Simulation summary

PET-OMat-S (machine-learned potential) predicts that Sb substituting for Pb (6-fold site) in Pb2O3 in R-3 (1 in 16) (remark: doubtful: it relaxed to a cell whose proportions differ from the given one's by over 8%) has a substitutional energy of -2.26 eV.
PET-OMat-S (machine-learned potential) gives Bi substituting for Sb in Sc4Ge2Sb in I-42d (1 in 4) a substitutional energy of 0.74 eV.
MACE-MPA-0 (machine-learned potential) predicts that Pb_{In} in In2Zr9Sc in P4/mmm, tetragonal (substitution level 1/4) has a substitutional energy of 0.32 eV.
vdW-DF-cx predicts that Bi_{Sb} (site 3 of 5) in Al2Ga4AsSb5 in P3m1, trigonal (substitution level 1/20) (remark: doubtful: it includes the strain energy of another functional's geometry) has a substitutional energy of 0.49 eV.
r²SCAN gives Mg substituting for Zn (site 1 of 3) in CdZn3Se4 in Cm (1 in 12) a substitutional energy of -1.20 eV.
vdW-DF-C09 predicts that Fe_{Pd} in AgPd6Pt in Fm-3m, cubic (substitution level 1/24) (remark: doubtful: it includes the strain energy of another functional's geometry) has a substitutional energy of -0.33 eV.
PET-OMat-S (machine-learned potential) predicts that Zr_{Ni} in L12 SnNi3 (substitution level 1/24) has a substitutional energy of -0.11 eV.
r2SCAN+SOC gives Pd_{Sb} (6-fold site) in Sb4Te3 in R-3m, rhombohedral (substitution level 1/16) (remark: doubtful: it includes the strain energy of another functional's geometry) a substitutional energy of 0.07 eV.
HSE06 predicts that F_{O} (2-fold site) in WBi2O6 in P42/mnm, tetragonal (substitution level 1/24) (remark: doubtful: it includes the strain energy of another functional's geometry) has a substitutional energy of -0.22 eV.
r²SCAN gives P_{S} (next to 4 Cd) in HgCd3S4 in P-4m2, tetragonal (substitution level 1/16) a substitutional energy of 2.55 eV.
HSE06 gives Sb_{Te} (site 3 of 4) in Mo3TaS4Te4 in Pm, monoclinic (substitution level 1/8) (remark: doubtful: it includes the strain energy of another functional's geometry) a substitutional energy of 1.07 eV.
MS-PBEl predicts that Ta_{Sc} in PdScMg2 in Cmcm, orthorhombic (substitution level 1/6) has a substitutional energy of 2.34 eV.
PET-OMat-S (machine-learned potential) predicts that In_{Au} (next to 6 Sb) in Au4GeSb3 in Pm-3m, cubic (substitution level 1/16) has a substitutional energy of 0.25 eV.
r2SCAN+rVV10 gives Bi substituting for Mo (site 3 of 3) in TaMo3Se8 in Pm (1 in 6) a substitutional energy of 4.03 eV.
GAM predicts that V substituting for Pd in MoSi2-type Ti2Pd in I4/mmm (1 in 9) (remark: doubtful: it includes the strain energy of another functional's geometry) has a substitutional energy of 1.33 eV.
PBEsol gives Mn_{Cu} (site 1 of 2) in Cu2RbFrTe2 in Cm, monoclinic (substitution level 1/12) a substitutional energy of 1.19 eV.
PET-OMat-S (machine-learned potential) predicts that Zn_{Mg} (next to 6 Mg and 8 Sc) in AlSc6Mg5 in Cmmm, orthorhombic (substitution level 1/15) has a substitutional energy of -0.52 eV.
SOGGA gives P_{N} (site 3 of 5) in Ga5InN5Sb in P3m1, trigonal (substitution level 1/15) (remark: doubtful: it includes the strain energy of another functional's geometry) a substitutional energy of 0.89 eV.
r²SCAN gives Sc_{Zr} in Al3Au2RhZrHf2 in Amm2, orthorhombic (substitution level 1/4) a substitutional energy of -0.12 eV.
r²SCAN predicts that Sn substituting for Mg in MgYPd2 in P4/mmm (1 in 8) has a substitutional energy of 0.19 eV.
r²SCAN gives In_{Ga} in GaZnAsS in R3m, rhombohedral (substitution level 1/13) a substitutional energy of 0.46 eV.
r²SCAN gives As substituting for S (site 1 of 3) in Pt4S4SeTe3 in Cm (1 in 12) (remark: doubtful: it includes the strain energy of another functional's geometry) a substitutional energy of 0.05 eV.
HSE06 predicts that Sn_{Sb} in Al2PSb in I-42d, tetragonal (substitution level 1/16) has a substitutional energy of 1.82 eV.
HSE06 predicts that Au_{Zn} in AlInZnZr in Pmmm, orthorhombic (substitution level 1/8) has a substitutional energy of -0.50 eV.